BaIrO3 in C2/c, Br substituting for O (site 5 of 5), 1 in 18 by HSEsol → DOS near E_F (about ±0.4 eV) 0.367 states/eV per atom
CuAg₃Al₃ in R3, #146 by rev-vdW-DF2 (remark: doubtful: it includes the strain energy of another functional's geometry) → mixing enthalpy with respect to R3 Ag₄Al₃ and R3 Cu₄Al₃ 14.97 meV/atom
Ni3Ti-type ZrPt₃, (0001) slab, d_slab = 11.5 Å by PBEsol → DOS near E_F (about ±0.2 eV) 0.537 states/eV per atom
LaH₂I in P3̄m1, #164, atomically thin sheet, 1 layer thick by rev-vdW-DF2 → E_vac − E_CBM 3.94 eV
Fe2Ir in C2/m, (100) surface, 16.7 Å film by HISS (remark: doubtful: it includes the strain energy of another functional's geometry) → E_surf 2.50 J m⁻²
CsRbMg2Sb2 in P4mm, neutral Mg vacancy, 24-atom cell, from the pure elements by HSE06 (remark: doubtful: it includes the strain energy of another functional's geometry) → ΔE_f 2.94 eV
Ag₆Cu₃Al₂In in C2/m, #12 by r2SCAN → cell volume per atom 15.7 Å³ per atom
SrCaPdNiAs4 in P1 by LAK → DOS near E_F (about ±0.4 eV) 0.362 states/eV per atom
LaPdHg in P31m, #157, neutral v_Hg defect, 27-site supercell by r2SCAN+SOC → DOS near E_F (about ±0.4 eV) 0.671 states/eV per atom
LuScS2Br2, sheet by r2SCAN+D3(BJ) → theoretical largest energy gap near the Fermi level 2.635 eV, theoretical energy separation between the highest filled and lowest empty states 2.635 eV
Ca3Ag2Al9 in C2/m, neutral Ca vacancy (12-fold site), 28-atom cell by r2SCAN → average outward displacement of the defect's nearest neighbors -0.047 angstrom, largest displacement of a host atom 0.089 angstrom
Sr2SnO4 in P42/ncm, Pd substituting for Sn, 1 in 4 by HSE06 (remark: doubtful: it includes the strain energy of another functional's geometry) → substitution energy E_sub 4.23 eV